Computed values

We ran r2SCAN meta-GGA on Ni2Cu3Ag3Al2 in Pm, #6 and found that its magnetic moment is 0.09 μB/atom.